Calculated properties

O interstitial near the amorphous HfO2/amorphous InGaZn4O7 interface, amorphous InGaZn4O7 side of interface 2, depth 5.1 Å, bound to 2 Ga and 2 Zn in the 0 charge state, 2 Ga and 2 Zn in the -2 state
functional: TASK
remark: one site in one model; a metastable level in HSE06; the glass itself may hold the carrier; the defect moves or rebonds away from this site; the same calculation in HSE06 missed its lab check
Fermi level above the amorphous InGaZn4O7 VBM at which charge states 0 and -1 have equal formation energy: 0.84 eV
Fermi level above the amorphous InGaZn4O7 VBM at which charge states -1 and -2 have equal formation energy: 0.48 eV